DFT results

ZrGaSb in I4/mmm | r2SCAN | formation energy: -0.54 eV/atom